{"formula": "bare W(110)", "case": "O atom (in OH; bonded to H, and to 3 W of the surface) of the adsorbed product of the step H2O → OH* + H* (H2O dissociates at a bond to H), coverage 0.88 per nm²", "xc": "r²SCAN+rVV10", "remark": "the product may have lower forms", "oxygen–hydrogen bond length [angstrom]": 0.96, "d_min(O_ads–W_surf) [angstrom]": 2.12, "length of the longest bond from oxygen to surface tungsten [angstrom]": 2.25, "vertical distance above the highest heavy atom of the adsorbate-free surface [angstrom]": 1.4}